Computed values

Cu3MgRh2O6 in C2/m by r²SCAN → volume per atom 11.4 A^3/atom
MnSnAs2 in I-42d by HSE06 → calculated smallest direct band-gap energy Eg,dir 1.54 eV, calculated band-gap energy (incl. SOC) 1.49 eV
CrSiO3 in Fmmm by r2SCAN+U → bulk modulus B 94 GPa
Y2Sc3Ni3 in Pbcm by r²SCAN → ΔEf -0.29 eV atom⁻¹
Cr2CAs in P63/mmc by r²SCAN → elastic shear modulus 90 GPa, modulus of elasticity in tension 230 GPa
CdPt2Ni in P4/mmm by r²SCAN → ΔEf -0.17 eV atom⁻¹
AsSe2 in P21 by HSE06 → calculated VBM–CBM gap 1.38 eV
(11-26)-oriented Sn2Al3Nb15 surface in R32 by r²SCAN → E_surf 2.15 J/m^2
Cs2IF in R-3m by r²SCAN → bulk modulus B 15 GPa
Cr2TiZrAs2 in Pmc21 by r²SCAN → bulk modulus B 128 GPa
InCr2BS6 in C2/m by r2SCAN+rVV10 → ΔEf -0.83 eV atom⁻¹
Tl4Pd4K3 in I-43m by r²SCAN → ΔEf -0.25 eV atom⁻¹